Simulation summary

low-density non-crystalline InGaZnO4 (mass density 4.75 g/cm³), O atom (bonded to 1 In, 1 Ga and 2 Zn at 1.91 to 2.14 Å), non-defective cell, melt-quench realization 2 by HSE06 on r2SCAN geometries (remark: such values missed their lab check; a learned potential made the glass; the sign means little, as η is near 1) → quadrupole coupling C_Q of ¹⁷O -1.46 MHz